- inverse perovskite Rb3AuO: HSE06 calculated energy gap 1.1 eV
- ordered BaHf0.5Zr0.5O3 (P4/mmm), -1.6% equibiaxial strain in (001): PBEsol volume 14 Å³/atom
- BeZn2Se3 (P3m1): r2SCAN lowest zone-centre optic mode frequency (negative when imaginary) 52.29 cm⁻¹, κl,avg (300 K) 16.93 W/(m·K), κph(300 K) perpendicular to the c axis 17.68 W/(m·K), c-axis κ_lat at 300 K 15.45 W/(m·K), mean phonon thermal conductivity κph at 300 K, excluding phonon-isotope scattering 17.94 W/(m·K)
- CsVOBrCl3 (P1): HSE06 calculated energy gap 2.3 eV
- TaIr (P4/mmm), +1% uniaxial strain along [100]: LDA lowest zone-centre optic mode frequency (negative when imaginary) 128.3 cm⁻¹
- VAl (Cmmm): r2SCAN volume 14 Å³/atom
- ordered Sn0.8Ge0.2Se (I4): PBEsol shear modulus (VRH average) 24.04 GPa, Young's modulus E in the Hill approximation 62.21 GPa, elastic stiffness constant C11 127.6 GPa, elastic stiffness constant C12 26.24 GPa, elastic stiffness constant C13 7.61 GPa, elastic stiffness constant C33 117.2 GPa
- ordered Rb0.5K0.5Cl (R-3m): WC volume 33 Å³/atom